Simulation summary

Task: estimate the ωB97M-V/SMD//B3LYP-D4 with no outer waters result for the aqueous conversion of [Ce(C2H4NO2)3(H2O)3] (tricapped trigonal prismatic, doublet, ligand bound by 3 amine N and 3 carboxyl O) to [Ce(C2H4NO2)3(H2O)2] (dodecahedral, doublet, ligand bound by 3 amine N and 3 carboxyl O) (balanced by liquid water; ligand, in any protonation state: glycinate) (remark: not checked against measurements).
Answer: standard ΔG at 25 °C -1.9 kJ mol⁻¹

Q: What does HSE give for Tc on Zr's site in monoclinic ZrO2 (P21/c) (net spin 2 μB at charge +1 and 3 μB at charge 0) (remark: the host also self-traps holes; such barriers missed their lab check, and real ones can be far lower)?
A: The Marcus barrier for hole capture in charge state 0 is 0.04 eV.

Task: estimate the transition-state theory on HSE06-D3(BJ)//r²SCAN+rVV10 with a CCSD(T) cluster correction result for the reaction O-H* + AlMe2Cl → O-AlMe2* + HCl (first ligand exchange) on α-cristobalite SiO2(101) slab with 4.9 single Si–OH groups per square nanometer of surface (simulation box cross-sectional area: 1.63 nm2) (remark: r2SCAN+rVV10 missed its lab check on barriers; this method's largest rise lies between other states).
Answer: log10 of the gas-surface reaction rate per available site (s⁻¹) at a reactant partial pressure of 1 Torr and 400 °C 4.4, log_10 k(100 °C) for barrier crossing by the adsorbed reactant (k in s⁻¹) 3.5, log_10 k(200 °C) for barrier crossing by the adsorbed reactant (k in s⁻¹) 5.4, log_10 k(300 °C) for barrier crossing by the adsorbed reactant (k in s⁻¹) 6.6 and log_10 k(400 °C) for barrier crossing by the adsorbed reactant (k in s⁻¹) 7.5

Q: What does r²SCAN give for an O atom (bonded to 1 In and 2 Ga at 1.86 to 2.20 Å) in a-In–Ga–Zn–O with cation ratio In:Ga:Zn = 2:3:1 (pristine structure from quench run 6) (remark: such values missed their lab check; a learned potential made the glass)?
A: The nuclear quadrupole coupling constant C_Q of ¹⁷O is 5.84 MHz and the asymmetry η_Q of the quadrupole coupling tensor is 0.36.